DFT results

[DFT (r2SCAN)] intermetallic Ni₃Sn (space group Pmmn): electron–phonon coupling constant times mean square phonon energy in r2SCAN = 57 meV², logarithmically averaged phonon energy ħω_log = 17.8 meV
[DFT (r2SCAN)] holmium hafnium boride HoHfB₄ (space group P6/mmm): electron–phonon coupling constant times mean square phonon energy in r2SCAN = 799 meV², r2SCAN logarithmically averaged phonon energy ħω_log = 37.9 meV
[DFT (r2SCAN)] intermetallic NiGa₅ (space group I4/mcm): electron–phonon coupling constant times mean square phonon energy in r2SCAN = 86 meV², r2SCAN logarithmically averaged phonon energy ħω_log = 13.3 meV
[DFT (r2SCAN)] Lu3Os (space group Pnma): electron–phonon coupling constant times mean square phonon energy in r2SCAN = 34 meV², r2SCAN logarithmically averaged phonon energy ħω_log = 8.6 meV
[DFT (r2SCAN)] Sc5 Se5 Si1 (space group C2/m): electron–phonon coupling constant times mean square phonon energy in r2SCAN = 113 meV², r2SCAN logarithmically averaged phonon energy ħω_log = 22.3 meV
[DFT (r2SCAN)] intermetallic NbTcAl (space group P4/nmm): electron–phonon coupling constant times mean square phonon energy in r2SCAN = 125 meV², r2SCAN logarithmically averaged phonon energy ħω_log = 21.7 meV
[DFT (r2SCAN)] intermetallic TbCu₄Hg (space group F4̄3m): electron–phonon coupling constant times mean square phonon energy in r2SCAN = 76 meV², r2SCAN logarithmically averaged phonon energy ħω_log = 13.0 meV
[DFT (r2SCAN)] intermetallic Ca₇Pd₂Au₂ (space group Imm2): electron–phonon coupling constant times mean square phonon energy in r2SCAN = 28 meV², logarithmically averaged phonon energy ħω_log = 8.4 meV
[DFT (r2SCAN)] As1 Te3 Y4 (space group Cmmm): electron–phonon coupling constant times mean square phonon energy in r2SCAN = 73 meV², r2SCAN logarithmically averaged phonon energy ħω_log = 12.3 meV
[DFT (r2SCAN)] Sc6Sb5S (space group C2/m): electron–phonon coupling constant times mean square phonon energy in r2SCAN = 79 meV², r2SCAN logarithmically averaged phonon energy ħω_log = 19.6 meV
[DFT (r2SCAN)] diniobium carbide (space group P3̄m1): electron–phonon coupling constant times mean square phonon energy in r2SCAN = 241 meV², logarithmically averaged phonon energy ħω_log = 21.6 meV
[DFT (r2SCAN)] Pt2CdZn (space group P4/mmm): electron–phonon coupling constant times mean square phonon energy in r2SCAN = 27 meV², r2SCAN logarithmically averaged phonon energy ħω_log = 11.1 meV